Computed values

Q: What does r²SCAN give for Mg2Zn3O5 in Imm2 (-3% biaxial strain in the (001) plane)?
A: The mean electron mass is 0.28 electron masses.

Q: What does HSE06 give for LiZnCdGaSe4 in I-4 (+2.25% biaxial strain in the (110) plane)?
A: The mean electron mass is 0.17 electron masses.

Task: estimate the r²SCAN result for In2Al3As3Sb2 in Imm2 (+1.5% biaxial strain in the (001) plane, other dimensions held).
Answer: mean electron mass 0.07 electron masses

Task: estimate the r²SCAN result for orthorhombic lead dichloride.
Answer: mean electron mass 0.85 electron masses

Q: What does MN15-L give for CIN in R3m?
A: The mean electron mass is 0.74 electron masses.

Q: What does PBEsol give for Be2Zn3S5 in R3m (at 5 GPa)?
A: The mean electron mass is 0.41 electron masses.

Q: What does r²SCAN give for lutetium oxyfluoride in R-3m (on the lattice of TbOF)?
A: The mean electron mass is 0.41 electron masses.

Q: What does rVV10 give for C5H10CdN4O4S2 in P2_12_12_1 (at 4 GPa)?
A: The mean electron mass is 3.30 electron masses.

Q: What does HSE06+D3 give for C7H16F3NO3S in P-1 (at 0.5 GPa)?
A: The mean electron mass is 1.09 electron masses.

Q: What does GLLB-SC give for C3H9ClPb in P2_1/m (at 4 GPa)?
A: The mean electron mass is 0.77 electron masses.

Q: What does LDA give for SrPbH2O2ClBr in P3m1 (-0.8% uniaxial strain along [11-20])?
A: The mean electron mass is 0.44 electron masses.

Task: estimate the PBEsol result for Ba3CaPb2O8 in P-3m1.
Answer: mean electron mass 0.40 electron masses

Task: estimate the PBEsol result for HgZn7S6Se2 in P3m1.
Answer: mean electron mass 0.14 electron masses

Task: estimate the revTPSS result for Ga2BN3 in Imm2 (at 2.5 GPa).
Answer: mean electron mass 0.27 electron masses

Task: estimate the r²SCAN+D3(BJ) result for C8H7BrO2 in P-1 (remark: doubtful).
Answer: mean electron mass 6.20 electron masses

Task: estimate the r²SCAN+D3(BJ) result for C6H8Br4Hg2N2 in P-1.
Answer: mean electron mass 1.40 electron masses